r²SCAN-D4//ωB97X-D3(BJ) gives the gas-phase dissociative ionization e⁻ + PO(OMe) → P(OMe) + O⁺ + 2 e⁻ (remark: not checked against measurements) a 0 K thermochemical threshold energy of 20.70 eV. hybrid DFT (HSE06) gives Mn on Al's site in α-Al2O3 (R-3c) (in its lowest form at each charge) (remark: the supercell may bias an open shell's anisotropy; not checked against measurements) a change in defect formation energy at -1.5% volumetric strain under hydrostatic deformation, charge state 0 of 98 meV, a change in defect formation energy at +1.5% volumetric strain under hydrostatic deformation, charge state 0 of -94 meV, a change in defect formation energy at -2% biaxial strain in the (001) plane for charge state 0 of 211 meV, a change in defect formation energy at +2% biaxial strain in the (001) plane for charge state 0 of -218 meV, an E_form(ε = -1%) − E_form(ε = 0), uniaxial σ ∥ [100], q = 0, lowest-energy orientation of 1 meV and an E_form(ε = +1%) − E_form(ε = 0), uniaxial σ ∥ [100], q = 0, lowest-energy orientation of -76 meV. hybrid DFT (HSE06) gives N on O's site in amorphous In-Ga-Zn oxide (In:Ga:Zn = 3:1:2) (at an O site originally bonded to Ga at 1.88 Å, Zn at 1.98 Å, In at 2.11 Å, In at 2.27 Å, Fermi level at the conduction band minimum, against ½N2 and ½O2) (remark: a learned potential made the glass; not checked against measurements, and a related check on crystals missed; a single hole may be bound too weakly; one site in one model; may include the glass's own relaxation; a lower form of another sort isn't counted) an E_f (q = 0) of 4.86 eV. r²SCAN+rVV10 gives a shorted capacitor of tetragonal (P4mm) PbTiO3 (001) between SrO-ended SrMoO3(001) electrodes (17 cation planes thick, ending in TiO2, cubic perovskite SrMoO3 strained to fit the film, abrupt single-domain model, at the interface that the polarization points toward) (remark: not checked against measurements) a distance along the interface normal from the film's last cations to the 1st electrode layer of 1.91 angstrom, a buckling of the first electrode layer of 0.03 angstrom, a σ_Bader (electrode half next to the interface) of 1.03 e/nm², an average Bader charge of the film's outermost O atoms of -1.31 e and a largest outward offset of the film's O from its terminal cation layer of -0.06 angstrom. rev-vdW-DF2 gives RuO adsorbed on the Ru(10-15) surface a shortest bond from adsorbate Ru to surface Ru of 2.48 angstrom, a shortest O-Ru distance (adsorbate O, surface Ru) of 2.06 angstrom and a d_Ru–O of the adsorbed species of 2.00 angstrom. RPBE predicts that a C-on-Si substitution (CSi) in CaF2-type nickel disilicide (remark: not checked against measurements) has a V_rel of -8.1 Å³, a dE_f/dε for biaxial strain in the (001) plane, tension positive of 41 meV/% and a formation energy change per unit tensile strain under [100] uniaxial stress of 12 meV/%. harmonic transition-state theory on RPBE//rev-vdW-DF2 predicts that Si2H6* + Cl* → SiH3SiH2* + HCl* over the Ni-terminated δ-Ni2Si (100) surface (cell axes b < a < c) (remark: a bond is so stretched that an adsorbate may be little more than its pieces) has a log10 of the backward rate constant in site⁻¹ s⁻¹ at 300 °C and unit coverages of 8.5. r²SCAN+rVV10//PBE0-D3(BJ) gives the gas-phase reaction Al(C2H5)2Cl → Al(C2H5)(CH2)Cl + CH3 (remark: not checked against measurements) a molar reaction enthalpy at 298 K of 313.7 kJ mol⁻¹. DFT (r2SCAN) predicts that an O atom (bonded to 4 In; 3.62 Å from the defect) at an O vacancy (charge +2; the missing O was bonded to 2 In and 2 Zn; nearest metals Zn at 1.8 Å, In at 2.3 Å, Zn at 2.9 Å, In at 2.9 Å and Zn at 3.2 Å) in amorphous In-Ga-Zn-O (In:Ga:Zn = 2:1:2) (remark: such values missed their lab check; a learned potential made the glass) has a ¹⁷O C_Q of -2.24 MHz and an electric field gradient asymmetry parameter of 0.75. DFT (r2SCAN) gives O_{i} migration in ruthenium aluminide (RuAl) (Pm-3m) (at the highest saddle for diffusion in three dimensions, O next to 3 Al and 2 Ru) (remark: rough, from a coarse k-mesh) a V_rel of 11.7 Å³. DFT-LDA predicts that HfO2 with the monoclinic P21/c structure and dual cation substitution by Lu (6.25%) and Ta (6.25%) (stress-free, one quasi-random Hf28Lu2Ta2O64 cell) (remark: not checked against measurements) has a relative energy (polar Pca2_1 phase = 0) of -45.8 meV per formula unit. DFT (r2SCAN) gives a Mn–vacancy defect pair (MnTa–VTa) in θ-tantalum mononitride (in the lowest form on its migration path) (remark: not checked against measurements) a minimum principal component of the elastic dipole tensor (positive = expansive) of -29.3 eV, a median of the three elastic dipole tensor eigenvalues (positive when the crystal tends to expand) of -4.5 eV and a P1 (elastic dipole principal values ordered P1 ≥ P2 ≥ P3, positive for dilatation of the crystal) of -3.0 eV. hybrid DFT (HSE06) predicts that a Zn-on-Al substitution (ZnAl) in B3 aluminium phosphide (remark: may be too deep; not checked against measurements) has an acceptor level (0/-) above Ev of 0.42 eV and an acceptor level (0/-) below Ec of 1.86 eV. r²SCAN+rVV10 gives the reaction O-H* + SiMe2(NMe2)2 → O-SiMe2(NMe2)* + HNMe2 (SiMe2(NMe2)2 = bis(dimethylamino)dimethylsilane) on monoclinic ZrO2(-111), hydroxylated (4.5 bridging OH per nm²) (1.33 nm² cell) (remark: this method missed its lab check on barriers) a TS energy relative to separated reactants of -0.55 eV. CCSD(T)//ωB97X-D3(BJ) gives the SnCl(C2H4) + Cl⁻ channel of DEA to gaseous SnCl2(C2H4) (remark: not checked against measurements) a 0 K thermochemical threshold energy of 0.23 eV. optB88-vdW//rev-vdW-DF2 predicts that the decomposition of adsorbed N(CH3)2 to adsorbed CH3NCH2 and adsorbed H on the silicon-terminated (10-11) face of hexagonal MoSi2 (remark: the same calculation in rev-vdW-DF2 missed its lab check) has a forward activation barrier from the adsorbed reactant of 1.04 eV. DFT (r2SCAN) gives an O vacancy occupied by a single H atom in amorphous In-Ga-Zn-O (In:Ga:Zn = 1:1:4) (remark: a learned potential made the glass; not checked against measurements; the RPA puts such levels lower in energy; some of its traps are shallow in r2SCAN, and may ionise in a larger cell) a standard deviation among sites of the thermodynamic charge transition level (+1/-1) of 0.21 eV and a SD of the (+1/-1) CTL over sites, with any downhill hop taken in both charge states of 0.19 eV. r²SCAN+rVV10 gives the reaction Ga* + 3 F* + 3 Hacac(g) → Ga vacancy + Ga(acac)3(g) + 3 HF(g) at a top Ga atom (originally bonded to 5 F) on amorphous GaF3 (1.39 nm² cell) (remark: this method missed its lab check on which materials etch; one site of one small amorphous model) an overall energy of reaction per atom etched of 1.82 eV. ωB97X-D3(BJ) predicts that the gas-phase reaction SiCl3(CH2CH2CH3) + SiH3OSiOSiH3 → SiCl(OSiH3)2(SiCl2(CH2CH2CH3)) (second reactant: a molecular model of a twofold Si, which is a silylene; surface modeled: silica) has a d(Si-Cl) for the reacting bond of reactant 1 of 2.04 angstrom, a Mayer's bond order for the reacting silicon-chlorine bond in the first-listed reactant of 1.20 and a q_Hirshfeld(Si) in the first reactant of 0.36 e. PBEsol on r²SCAN geometries predicts that a Pt-on-C substitution (PtC) in tantalum monocarbide (TaC) (Fm-3m) (remark: not checked against measurements) has a heat of solution of platinum (references: bulk Pt, diamond-phase carbon) of 4.15 eV. r²SCAN+rVV10 predicts that one triplet O2 molecule in SiOCN glass (H atomic fraction 11%, model stoichiometry Si40O40N18C10H14) (at one cell's bottleneck, in a ring of 7 Si, 2 N and 5 O atoms, centred 1.73 Å from the nearest atom of the undisturbed glass, closest contact O to O 2.37 Å, at the transition state) (remark: the glass is a bond-switching model; the search can miss sites where the gas takes an electron or reacts) has a harmonic vibrational frequency of the guest's highest mode with the glass atoms frozen of 1600 cm⁻¹, a 2nd highest harmonic frequency from the guest-only partial Hessian of 340 cm⁻¹, a 3rd highest guest harmonic frequency in the frozen-host approximation of 330 cm⁻¹, a 4th highest harmonic vibrational wavenumber of the guest in the rigid glass of 220 cm⁻¹ and a 5th highest harmonic vibrational wavenumber of the guest in the rigid glass of 180 cm⁻¹. B2GP-PLYP-D3(BJ)//ωB97X-D3(BJ) gives the gas-phase dissociation SiH2(NMe2) → SiH2 + NMe2 (remark: not checked against measurements) a bond cleavage energy at 0 K of 3.06 eV. DFT (r2SCAN) gives the Si vacancy on the Ru/Si-terminated (211) surface of CsCl-type RuSi (ideal cut) (remark: this method missed its lab check on pure metals' adatoms; this ideal face wouldn't be stable in equilibrium) a migration energy Em for motion along [01-1] of 1.18 eV, an Ea of diffusion ∥ [01-1], formation energy included, stoichiometric crystal at 300 °C of 3.23 eV, a migration barrier across [01-1] of 2.12 eV and an effective diffusion barrier across [01-1], formation energy plus migration barrier, stoichiometric crystal at 300 °C of 4.17 eV. r²SCAN+rVV10 gives the ligand transfer O* + CF4 → O-CF3* + F*, which hands F to a top Zn atom (originally bonded to 3 O) on clean (10-10) facet of wurtzite-structure ZnO (1.34 nm² cell) (remark: not checked against measurements) an energy of adsorption before the reaction step (negative if bound) of -0.34 eV and a reaction energy referenced to the separated reactants of -1.70 eV.